First-principles data

Formula & Space group & Theory & Result \\
\hline
hodgkinsonite (Zn$_2$MnSiO$_6$H$_2$) & - & r²SCAN+U & number of 3d electrons per zinc atom in filled states 9.9; occupied Zn 3d band center relative to the valence band maximum -5.91 eV; number of 3d electrons per manganese atom in filled states 5.2; occupied Mn 3d band center relative to the valence band maximum -2.24 eV; number of 1s electrons per hydrogen atom in filled states 0.3; occupied H 1s band center relative to the valence band maximum -7.05 eV \\
ZnCuRhMg & Pmmm, No. 47 & DFT (r2SCAN) & K$_0$ 132 GPa \\
PuTlNaCl$_6$ & P$\bar{3}$1c, No. 163 & r²SCAN+U & local magnetic moment on Pu 3.87 Bohr magnetons \\
ZrInCuSe$_3$ & P2$_1$/m, No. 11 & DFT (r2SCAN) & elastic constant C$_{11}$ 45.7 GPa; elastic constant C$_{12}$ 21.4 GPa; elastic constant C$_{13}$ 28.0 GPa; elastic constant C$_{22}$ 92.5 GPa; elastic constant C$_{23}$ 19.9 GPa; elastic constant C$_{33}$ 64.8 GPa \\
TaCo4Pd & F-43m & DFT (r2SCAN) & average Ta Bader charge 1.32 e; average Co Bader charge -0.18 e; average Pd Bader charge -0.62 e \\
Pd2InF8 & C2/m & r²SCAN+rVV10 & ΔH$_f$ -1.88 eV/atom \\
Zn$_4$SrBa & Immm, No. 71 & DFT (r2SCAN) & elastic constant C$_{11}$ 59.0 GPa; elastic constant C$_{12}$ 32.1 GPa; elastic constant C$_{13}$ 26.1 GPa; elastic constant C$_{22}$ 61.0 GPa; elastic constant C$_{23}$ 25.2 GPa; elastic constant C$_{33}$ 40.2 GPa \\
Cs2KCu2Br7 & I4/mmm & r²SCAN+rVV10 & ΔH$_f$ -1.23 eV/atom \\
In$_2$AuEu & Cmcm, No. 63 & DFT (r2SCAN) & elastic constant C$_{11}$ 109 GPa; elastic constant C$_{12}$ 44.2 GPa; elastic constant C$_{13}$ 56.0 GPa; elastic constant C$_{22}$ 100 GPa; elastic constant C$_{23}$ 30.7 GPa; elastic constant C$_{33}$ 88.5 GPa \\
Ga$_8$Cu$_3$Sc$_3$ & Immm, No. 71 & DFT (r2SCAN) & plasma frequency 2.89 eV; Fermi velocity v$_F$ (rms) 3.75 ×10⁵ m/s; figure of merit ρ$_{0λ}$ 25.2 ×10⁻¹⁶ Ω m²; minimum plasma energy ħω_p 2.67 eV; maximum plasma frequency 3.07 eV; resistivity × MFP along the best axis 20.5 ×10⁻¹⁶ Ω m² \\
V$_2$CsBr$_8$ & P$\bar{1}$, No. 2 & r²SCAN+U+rVV10 & partial DOS of V 3d states at E$_F$ per eV and V atom 1.23; partial DOS of Br 4p states at E$_F$ per eV and Br atom 0.24 \\
Rb2Al2Sb2O7 & P-3m1 & DFT (r2SCAN) & in-plane (ab) electron effective mass 0.62 m0; electron effective mass m$_e$* along the c direction 1.3 m0 \\
PdKSb$_2$ & R3m, No. 160 & r²SCAN+rVV10 & D(E$_F$) with spin-orbit interaction 0.28 per eV per atom \\
La2Cu3Au & Fmmm & DFT (r2SCAN) & elastic constant C$_{44}$ 14.6 GPa; elastic constant C$_{55}$ 19.1 GPa; elastic constant C$_{66}$ 19.3 GPa \\
Sc6Ni5Ru & Cmmm & DFT (r2SCAN) & width of the hyperbolic region 0.00 eV; absorptive part ε$_2$ of the interband dielectric function averaged from 800 to 2500 nm 24 \\
WCo & R-3m & DFT (r2SCAN) & cell volume per atom 12.9 Å^3/atom \\
Zn$_2$CaSrAs$_3$ & C2/m, No. 12 & hybrid DFT (HSE06) & calculated energy band gap 0.83 eV \\
OsTb$_3$O$_7$ & Cmcm, No. 63 & DFT (r2SCAN) & number of 5d electrons per terbium atom in filled states 1.2; occupied Tb 5d band center relative to the valence band maximum -3.51 eV; number of 5d electrons per osmium atom in filled states 5.2; occupied Os 5d band center relative to the valence band maximum -4.33 eV; number of 2p electrons per oxygen atom in filled states 4.9; occupied O 2p band center relative to the valence band maximum -3.20 eV \\
AlGa$_4$Mg & P6/mmm, No. 191 & DFT (r2SCAN) & lightness (L*) 96; CIELAB a* (+ red, − green) -1; CIELAB b* (+ yellow, − blue) 3; chroma C* 3 \\
C$_{16}$H$_{21}$NOTi & P$\bar{1}$, No. 2 & r²SCAN+rVV10 & calculated E$_g$^dir 2.60 eV \\
FeK$_2$P$_2$S$_6$ & P2$_1$/c, No. 14 & r²SCAN shifted to the HSE06 gap & energy at which direct absorption first reaches 1 per micrometre 3.99 eV; calculated E$_{onset}$ − E$_g$ 0.60 eV; energy at which direct absorption first reaches 10 per micrometre 4.17 eV; direct absorption coefficient at 589 nm 0.00 per μm; ideal PCE at 0.5 μm absorber thickness (direct transitions only) 0.2 % \\
Al$_8$Mn$_4$Eu & I4/mmm, No. 139 & DFT (r2SCAN) & local magnetic moment on Eu -6.73 Bohr magnetons; local magnetic moment on Mn 3.00 Bohr magnetons \\
Ag$_2$Rb$_2$SiS$_4$ & C2/c, No. 15 & r²SCAN+rVV10 & main component V$_{zz}$ of the EFG tensor at Si -0.77 ×10²¹ V/m²; electric field gradient asymmetry η at the silicon nucleus 0.60 \\
Au$_5$Ba$_6$Sb & Immm, No. 71 & DFT (r2SCAN) & number of 5p electrons per barium atom in filled states 6.0; normalized first moment of the occupied Ba 5p projected density of states about E$_F$ -14.32 eV; number of 5d electrons per gold atom in filled states 9.9; normalized first moment of the occupied Au 5d projected density of states about E$_F$ -4.45 eV; number of 5s electrons per antimony atom in filled states 1.8; normalized first moment of the occupied Sb 5s projected density of states about E$_F$ -8.75 eV \\